At the r²SCAN ΔSCF on r²SCAN+rVV10 geometries level, a C atom (bonded to 3 H and Si; one of 3 alike) of gaseous (dimethylamino)trimethylsilane (SiMe3(NMe2)) (isolated molecule) shows a C 1s BE (vs. E$_{vac}$, one-point calibration to experiment) of 289.70 eV, a carbon 1s core-electron binding energy shift (ΔCEBE) from C bonded to 4 H in gaseous CH$_4$ of -1.14 eV, a C 1s BE shift, initial-state part (reference: C bonded to 4 H in gas-phase CH$_4$) of -0.24 eV and a C 1s BE shift due to final-state effects, referenced to C with 4 bonded H neighbors in CH$_4$ vapor of -0.90 eV.